Calculations on the reaction [C2H5O]* + Ru(tmm)(CO)3 → [C2H5O]Ru(tmm)(CO)2* + CO (Ru(tmm)(CO)3 = tricarbonyl(trimethylenemethane)ruthenium) at a full inhibitor layer of ethanol (bound by EtOH → C2H5O* + ½ H2; 5.7 per nm²), less one molecule per cell, on Ru (0001), bare (1.57 nm² cell, gas at 10 Pa) with transition-state theory on rev-vdW-DF2//r2SCAN+rVV10 (remark: not checked against measurements; from a constrained structure, not a true saddle; the top may be a constrained point on the way into the layer; with estimated vibrations) yield an Arrhenius activation energy of the reaction from the adsorbed state at 250 °C of 0.58 eV, a log10 k_fwd (k_fwd in s⁻¹, adsorbed reactant) at 250 °C of 6.5, a base-10 logarithm of the reverse rate coefficient in s⁻¹ at 250 °C of 2.7 and a log10 of the fraction of impinging molecules that react at 250 °C of -8.9. Calculations on gaseous Cu(acac)(py) (acac: acetylacetonato, py: pyridine) with PBE0-D3(BJ) yield a dipole moment of 4.92 D, a HOMO eigenvalue of -5.00 eV, a computed HOMO/LUMO gap, ΔEH-L of 3.30 eV, a ZPE of 534.5 kJ/mol, a standard-state entropy at 298 K of 513 J/(mol K) and a harmonic frequency of the strongest IR band of 1664 cm-1. Calculations on the reaction Mo((CH3)3CN)2(N(CH3)2)* → Mo((CH3)3CN)(N(CH3)2)* + (CH3)3CN* on Si-terminated tetragonal MoSi2(112) with harmonic transition-state theory on r2SCAN+rVV10//rev-vdW-DF2 (remark: the same calculation in rev-vdW-DF2 missed its lab check on barriers; a lower path, on which other bonds change too, may exist) yield a log10 of the forward rate constant in s⁻¹ at 200 °C of 0.8, a log10 of the forward rate constant in s⁻¹ at 300 °C of 3.1, a log10 of the forward rate constant in s⁻¹ at 400 °C of 4.6 and a log10 of the site-normalized backward rate constant in s⁻¹ at unit coverages, 300 °C of -7.2. Calculations on substitutional Ag on the Nb site in amorphous NbN (mean over sites) with r2SCAN meta-GGA (remark: not checked against measurements; a learned potential made the glass) yield a formation energy of the substitutional atom, bulk Ag and Nb references of 3.38 eV. Calculations on one H2O molecule in amorphous SiO2 of ordinary density, built by bond switching (at one cell's bottleneck, in a ring of 8 Si and 8 O atoms, centred 2.4 Å from the nearest atom of the undisturbed glass, closest contact H to O 1.85 Å) with r2SCAN on r2SCAN+rVV10 geometries (remark: not checked against measurements; the glass is a bond-switching model) yield a permeation barrier (highest point on the lowest-barrier path through the glass, relative to the free gas) of 0.18 eV and a diffusion barrier (highest point on the lowest-barrier path through the glass, relative to the lowest-energy site) of 0.55 eV. With RPBE//r2SCAN+rVV10, we obtain for the reaction Mg(CF3COO)2* + 2 H* (on O) → Mg vacancy holding 2 H + Mg(CF3COO)2(g) at a top Mg atom (originally bonded to 5 O) on unpassivated MgO(100) surface (1.41 nm² cell) (remark: not checked against measurements; a state may be metastable) a desorption energy (E_des) of the etch product of 1.07 eV. With ωB97M-V//ωB97X-D3(BJ), we obtain for the gas-phase dissociation In(SiMe3)Cl2⁺ → InCl2 + SiMe3⁺ (remark: not checked against measurements) a 0 K dissociation energy of 0.29 eV. With PBEsol on HSE06 geometries, we obtain for interstitial Au in β-Si₃N₄ (charge 0, spin 1/2, about C3h symmetry, nucleus: Si with 4 N at 1.73 to 1.74 Å, 3.96 Å from the atom with the most spin, mean of 6 alike) a N↑ − N↓ in the atom's Voronoi cell of 0.003 electrons. With r2SCAN meta-GGA, we obtain for an O atom (neighbours Zn at 1.93 Å (which has 4 O), Zn at 1.96 Å (4 O), Zn at 1.98 Å (3 O), Zn at 2.01 Å (4 O); 2.6 Å from the defect) at an O vacancy holding one H (charge +1; as H on metal; the missing O was bonded to 1 In and 3 Zn; nearest metals Zn at 1.7 Å, Zn at 1.9 Å, In at 2.2 Å, Zn at 2.5 Å and Ga at 3.6 Å) in a-In–Ga–Zn–O with cation ratio In:Ga:Zn = 1:1:4 (remark: such values missed their lab check; a learned potential made the glass) a ¹⁷O quadrupolar coupling constant C_Q of 1.67 MHz and an asymmetry ηQ of the quadrupole coupling tensor of 0.23. Calculations on gaseous SrH2 with PBE0-D3(BJ) yield a Sr-L bond length (L bound through H) of 2.156 angstrom, a q_IAO of the central Sr of 1.49 e and a q_Bader(Sr), central atom of 1.51 e. Calculations on CH3CH2OH adsorbed on Co(0001) with r2SCAN+rVV10//rev-vdW-DF2 (remark: the same calculation in rev-vdW-DF2 missed its lab check on binding energies) yield a harmonic free energy of adsorption at 10 Pa and 200 °C of 0.41 eV, a harmonic free energy of adsorption at 10 Pa and 300 °C of 0.65 eV and a harmonic free energy of adsorption at 10 Pa and 400 °C of 0.89 eV. Calculations on the reaction 1/2 Cl2(g) → Cl(surface) on Cl-terminated Si(111) (one Cl per top Si atom) with 6.9 Cl per nm² additionally adsorbed (1.15 nm² cell) with RPA@PBEsol//r2SCAN+rVV10 (remark: r2SCAN+rVV10 missed its lab check on metals; a rebuilt layer, which a real surface needn't reach) yield a ΔEr averaged over coverage from 0 to this value of -1.11 eV. Calculations on the reaction CF3C(O)2CHC(CF3)O* → hfac* + O* on Ir(211) (hfac: hexafluoroacetylacetonate) with harmonic transition-state theory on r2SCAN+rVV10//rev-vdW-DF2 (remark: the same calculation in rev-vdW-DF2 missed its lab check on barriers) yield a log10 of the forward rate constant in s⁻¹ at 200 °C of 3.2, a log10 of the forward rate constant in s⁻¹ at 300 °C of 5.0, a log10 of the forward rate constant in s⁻¹ at 400 °C of 6.2 and a log10 of the site-normalized backward rate constant in s⁻¹ at unit coverages, 300 °C of -5.1. Calculations on the aqueous cleavage of the Si-O bond of Si(OH)-O at a corner of the cube Si8O12, whose other corners bear H (a cluster model of SiO2) by OH⁻ (3 further explicit waters, etchant at 1 mol/L, associative path) with ωB97M-V/C-PCM//B3LYP-D4 (remark: this method missed its lab check; the change with temperature is unreliable) yield a log10 of the Eyring rate constant per bond (s⁻¹) at 80 °C and 1 M etchant of 3.1. With LAK on r2SCAN geometries, we obtain for W-doped InGaZnO₄ (R3m, 11.1% of In sites substituted, 1.4×10²¹ cm⁻³) (crystal with Ga and Zn in separate layers, periodic array of neutral dopants, at the undoped r2SCAN lattice, site symmetry m, no spin-orbit coupling) (remark: not checked against measurements; dopant states pin the Fermi level, so the carrier count is an estimate) a proportion of the CBM wavefunction residing on W of 6.4 % and a conduction band edge spin splitting (minority minus majority) of 0.095 eV. Calculations on N on O's site near the interface of amorphous Al2O3 on amorphous InGaZnO4 (0.2 Å into the amorphous InGaZnO4 from interface 1) with HSE06 hybrid DFT (remark: one site in one model; shallow levels aren't counted; includes a wider rearrangement of the stack) yield a stable charge state at the VBM of amorphous InGaZnO₄ of 4 e and a stable defect charge for the Fermi level at the bottom of the conduction band of amorphous InGaZnO₄ of -1 e.